First-principles data

We ran transition-state theory with Eckart tunneling on CCSD(T)//ωB97X-D3(BJ) on SiH2Cl2 + AlH3 → SiH3Cl + AlH2Cl (gas-phase ligand exchange) (remark: not checked against measurements; overstated, as the saddle lies below the reactants) and found that its log₁₀ of the rate coefficient in cm³ molecule⁻¹ s⁻¹ at 100 °C in the high-pressure limit is -14.5, its log₁₀ of the rate coefficient in cm³ molecule⁻¹ s⁻¹ at 200 °C in the high-pressure limit is -14.2, its log₁₀ of the rate coefficient in cm³ molecule⁻¹ s⁻¹ at 300 °C in the high-pressure limit is -14.0 and its log₁₀ of the rate coefficient in cm³ molecule⁻¹ s⁻¹ at 400 °C in the high-pressure limit is -13.8.
We ran transition-state theory with Eckart tunneling on PW6B95-D3(BJ)//ωB97X-D3(BJ) on the gas-phase protolysis Rh(C2H4)2Cp + CH3OH → Rh(C2H4)2(CH3O) + CpH (remark: the same calculation in ωB97M-V missed its lab check on rates) and found that its log₁₀ of the rate coefficient in cm³ molecule⁻¹ s⁻¹ at 100 °C in the high-pressure limit is -33.7, its log₁₀ of the rate coefficient in cm³ molecule⁻¹ s⁻¹ at 200 °C in the high-pressure limit is -29.8, its log₁₀ of the rate coefficient in cm³ molecule⁻¹ s⁻¹ at 300 °C in the high-pressure limit is -27.2 and its log₁₀ of the rate coefficient in cm³ molecule⁻¹ s⁻¹ at 400 °C in the high-pressure limit is -25.4.
When the gas-phase silylation Ni(acac)2 + SiH4 → Ni(SiH3)(acac) + Hacac (Hacac: acetylacetone (enol), acac: acetylacetonate) is calculated with transition-state theory with Eckart tunneling on r2SCAN-D4//ωB97X-D3(BJ) (ωB97X-V for some structures) (remark: not checked against measurements; a ground state's spin is unsure), the log₁₀ of the rate coefficient in cm³ molecule⁻¹ s⁻¹ at 100 °C in the high-pressure limit is -29.3, the log₁₀ of the rate coefficient in cm³ molecule⁻¹ s⁻¹ at 200 °C in the high-pressure limit is -25.9, the log₁₀ of the rate coefficient in cm³ molecule⁻¹ s⁻¹ at 300 °C in the high-pressure limit is -23.6 and the log₁₀ of the rate coefficient in cm³ molecule⁻¹ s⁻¹ at 400 °C in the high-pressure limit is -21.9.
When the gas-phase ligand exchange PtCl2(CO)2 + SiH2Cl2 → PtHCl(CO)2 + SiHCl3 is calculated with transition-state theory with Eckart tunneling on PW6B95-D3(BJ)//ωB97X-D3(BJ) (remark: not checked against measurements), the log₁₀ of the rate coefficient in cm³ molecule⁻¹ s⁻¹ at 100 °C in the high-pressure limit is -29.5, the log₁₀ of the rate coefficient in cm³ molecule⁻¹ s⁻¹ at 200 °C in the high-pressure limit is -26.5, the log₁₀ of the rate coefficient in cm³ molecule⁻¹ s⁻¹ at 300 °C in the high-pressure limit is -24.5 and the log₁₀ of the rate coefficient in cm³ molecule⁻¹ s⁻¹ at 400 °C in the high-pressure limit is -23.1.
When the gas-phase metathesis of ZrCl4 with SiH3N(CH3)2 to form Zr(N(CH3)2)Cl3 and SiH3Cl is calculated with transition-state theory with Eckart tunneling on ωB97M-V//ωB97X-D3(BJ) (remark: not checked against measurements), the log₁₀ of the rate coefficient in cm³ molecule⁻¹ s⁻¹ at 100 °C in the high-pressure limit is -18.9, the log₁₀ of the rate coefficient in cm³ molecule⁻¹ s⁻¹ at 200 °C in the high-pressure limit is -18.1, the log₁₀ of the rate coefficient in cm³ molecule⁻¹ s⁻¹ at 300 °C in the high-pressure limit is -17.6 and the log₁₀ of the rate coefficient in cm³ molecule⁻¹ s⁻¹ at 400 °C in the high-pressure limit is -17.2.
When the gas-phase abstraction Ru(chd)(CO)3 + CH3 → Ru(cyclo[CH2CHCHCHCHCH])(CO)3 + CH4 (chd: 1,3-cyclohexadiene) is calculated with transition-state theory with Eckart tunneling on PBE0-D3(BJ)//ωB97X-D3(BJ) (remark: not checked against measurements), the log₁₀ of the rate coefficient in cm³ molecule⁻¹ s⁻¹ at 100 °C in the high-pressure limit is -15.0, the log₁₀ of the rate coefficient in cm³ molecule⁻¹ s⁻¹ at 200 °C in the high-pressure limit is -14.6, the log₁₀ of the rate coefficient in cm³ molecule⁻¹ s⁻¹ at 300 °C in the high-pressure limit is -14.3 and the log₁₀ of the rate coefficient in cm³ molecule⁻¹ s⁻¹ at 400 °C in the high-pressure limit is -14.1.
When RhCl3 + NH3 → RhH(NH2)Cl3 (gas phase, oxidative addition) is calculated with transition-state theory with Eckart tunneling on CCSD(T)//ωB97X-D3(BJ) (remark: the same calculation in ωB97M-V missed its lab check on rates; a ground state's spin is unsure; a large T1 diagnostic; needs a change of spin, so may be far slower; may be far slower at low pressure; the pair may be trapped as a complex; its basis overbinds saddles with such heavy atoms, so the barrier is probably too low), the base-10 logarithm of the bimolecular rate constant in cm³ molecule⁻¹ s⁻¹ for the triplet path at 100 °C in the high-pressure limit is -21.3, the base-10 logarithm of the bimolecular rate constant in cm³ molecule⁻¹ s⁻¹ for the triplet path at 200 °C in the high-pressure limit is -19.6, the base-10 logarithm of the bimolecular rate constant in cm³ molecule⁻¹ s⁻¹ for the triplet path at 300 °C in the high-pressure limit is -18.4 and the base-10 logarithm of the bimolecular rate constant in cm³ molecule⁻¹ s⁻¹ for the triplet path at 400 °C in the high-pressure limit is -17.5.
When the gas-phase reaction Al(CH3CH(CH3)O)(CH3)2 + HOSiH2OSiH2OH → Al(OSiH2OSiH2OH)(CH3)2 + CH3CH(CH3)OH (path: proton relay through the neighboring OH; second reactant: a molecular model of a pair of neighbouring silanols; surface modeled: silica) is calculated with transition-state theory with Eckart tunneling on PBE0-D3(BJ)//ωB97X-D3(BJ) (remark: not checked against measurements; in ωB97M-V at 300 °C it's limited by collisions, so only an upper bound; the direct proton transfer may be lower; overstated, as the saddle lies below the reactants), the log₁₀ of the rate coefficient in cm³ molecule⁻¹ s⁻¹ at 100 °C in the high-pressure limit is -9.5, the log₁₀ of the rate coefficient in cm³ molecule⁻¹ s⁻¹ at 200 °C in the high-pressure limit is -9.5, the log₁₀ of the rate coefficient in cm³ molecule⁻¹ s⁻¹ at 300 °C in the high-pressure limit is -9.5 and the log₁₀ of the rate coefficient in cm³ molecule⁻¹ s⁻¹ at 400 °C in the high-pressure limit is -9.8.